Formula  System  Method  Remark  C_Q (e²qQ/h) of ¹⁷O [MHz]
low-density amorphous InGaZnO₄ (5.53 g/cm³)  O atom (bonded to 1 Ga and 2 Zn; 3.39 Å from the defect) at interstitial H (charge -1; as a hydroxyl; nearest metals In at 2.5 Å, Ga at 2.5 Å, Ga at 2.6 Å, Zn at 2.6 Å and In at 3.1 Å)  LAK on r²SCAN geometries  such values missed their lab check; a learned potential made the glass; metals trap two of the electrons, and in HSE06 such forms are almost never as stable as charge +1; includes a lasting rearrangement of the glass  5.74